DFT results

| Formula | Space group | Functional | Absorption of a small sphere in water (400 to 700 nm) [μm²/μm³] | Absorption of a small sphere in water (700 to 1350 nm) [μm²/μm³] |
|---|---|---|---|---|
| Mo2AlC MAX phase | - | DFT-r2SCAN | 14 | 4.3 |
| Y6PtAs2S3 | C2/m | DFT-r2SCAN | 18 | 14 |
| lanthanum magnesium palladium antimonide LaMgPd4Sb2 | R-3m | DFT-r2SCAN | 21 | 6.0 |
| MgNi4Si6 | I-42m | DFT-r2SCAN | 13 | 6.5 |
| Y-Hf-Al compound YHfAl | P4/nmm | DFT-r2SCAN | 24 | 5.2 |
| Au-Zn-Sn compound Au2Zn4Sn | P42/mnm | DFT-r2SCAN | 10 | 2.2 |
| Sc5NbRu6 | Immm | DFT-r2SCAN | 11 | 8.3 |
| Y-Mg-Ni-Sn compound Y2MgNi4Sn3 | P-4m2 | DFT-r2SCAN | 22 | 7.2 |
| La-Ag-Ga-Sn compound La2Ag4Ga3Sn | P-4m2 | DFT-r2SCAN | 21 | 6.1 |
| yttrium scandium gold nitride Y2ScAuN | P4/mmm | DFT-r2SCAN | 18 | 7.9 |
| Mn6CoRu | Cmmm | DFT-r2SCAN | 10 | 4.2 |
| Sr3Ni6Sb4P2 | Immm | DFT-r2SCAN | 22 | 6.6 |
| lanthanum chromium iron carbide LaCrFeC2 | I-4m2 | DFT-r2SCAN | 19 | 5.7 |
| Nb-Pd-Zn compound NbPd5Zn | P4/mmm | DFT-r2SCAN | 7.5 | 2.2 |
| Sc2Zr2CBi2 | I4/mmm | DFT-r2SCAN | 15 | 8.3 |
| Cu-Al compound Cu2Al3 | R-3m | DFT-r2SCAN | 8.9 | 2.0 |